Computed values

Crystal; System; Functional; Remark; Activation energy Ea referenced to the adsorbed state [eV]; Transition-state energy relative to the separated reactants [eV]
silicon (100) surface, 2×1 dimer reconstruction, with one hydrogen atom on each dimer atom; reaction Si-H* + BuPO3H2 → Si-O2P(OH)Bu* + H2 (BuPO3H2 = butylphosphonic acid), simulation cell cross-section 1.18 nm²; rev-vdW-DF2//r²SCAN+rVV10; r2SCAN+rVV10 missed its lab check on barriers; 0.82; 0.17
F/NH-terminated amorphous Si₃N₄ (4.3 F nm⁻², 4.3 NH nm⁻²); "reaction SiMe3(NMe2) → SiMe3* + NMe2* (opening one of the surface's Si-N bonds; SiMe3(NMe2) = (dimethylamino)trimethylsilane), simulation cell cross-section 1.16 nm²"; HSE06-D3(BJ)//r²SCAN+rVV10; "r2SCAN+rVV10 missed its lab check on barriers; its edge-sharing tetrahedra may be unusually reactive; one patch of a glass that a learned potential made; the saddle covers only part of the step; the slab has a lower form"; 1.00; 0.15